Simulation summary

Ni-Ag-Sn compound Ni2AgSn2 (#156) / DFT (LDA) / computed bandgap 0.00 eV
36H-SiC (P3m1), +1% biaxial strain in the (0001) plane, other dimensions held / optB86b-vdW / computed bandgap 1.85 eV; vs expt.: unstrained SiC (6H): band gap 3.02 eV (below 5 K)
P2TeSe8 (#12), on the lattice of P2TeS8 / HSE06+D3 / mean distance to the closest neighbouring atom 2.217 Å / mean first-shell distance ⟨R⟩ for the Se site 2.214 Å
Pb3SnS4 (P-1), C2/m order with 42% unlike pairs / AM05 / computed bandgap 0.15 eV
Cd4MnS4Se (I-4), spins alternating (101) planes / DFT-PBEsol / magnetization M 0.00 μ_B/atom
strontium lead telluride SrPb2Te3 (#71), on the lattice of SrSn2Te3 / DFT-r2SCAN / Hill-averaged shear modulus G_H 24.67 GPa / Young's modulus (Voigt–Reuss–Hill average) 63.11 GPa / ν (Hill average) 0.279 / longitudinal wave speed c_L in a polycrystal 3.366 km s⁻¹ / isotropic aggregate V_S 1.864 km s⁻¹
silver selenide Ag2Se3 (#71) / rev-vdW-DF2 (remark: doubtful: it includes the strain energy of another functional's geometry) / ΔH_f 0.10 eV/atom
Ni-Fe-Co compound Ni2FeCo (#119) / DFT-PBEsol / Debye temperature from elastic constants 529.4 K
Co-Ni-Cu compound CoNi5Cu4 (#123) / PET-OMat-S (machine-learned potential) / second-order elastic constant C44 111.0 GPa / ν (Hill average) 0.319 / longitudinal wave speed c_L in a polycrystal 5.538 km s⁻¹ / isotropic aggregate V_S 2.858 km s⁻¹ / Debye temperature from elastic constants 426.9 K
tantalum niobium vanadium oxide TaNb2VO10 (#8), at 2 GPa / DFT-PBEsol / hole eff. mass (directional harmonic avg.) 2.276 m₀
Mn-Co compound MnCo3 (#194) / PET-OMat-S (machine-learned potential) / Hill-averaged shear modulus G_H 139.5 GPa / Young's modulus (Voigt–Reuss–Hill average) 310.6 GPa / second-order elastic constant C11 334.3 GPa / second-order elastic constant C12 32.93 GPa / second-order elastic constant C13 22.77 GPa / second-order elastic constant C33 381.1 GPa
LiYBr4 (P2/m), -1% uniaxial strain along [010] / HSE06+D3 / computed bandgap 4.27 eV